Calculated properties

When a C atom (in a molecule with no bond to the surface; bonded to H, N and 2 C; one of 2 alike) of intact adsorbed SiH3(NiPr2) on clean Ir(111) surface (coverage 0.98 × 10¹⁴ cm⁻²) is calculated with r2SCAN on r2SCAN+rVV10 geometries (remark: at best metastable, as a reacted form is lower), the C Bader charge (ground state) is 0.41 e, the Bader charge on C in the core-hole state, including the charge of the hole is -0.71 e and the screening electrons gained by the adsorbate with the core hole (Bader count, which overstates charge transfer) is 0.32.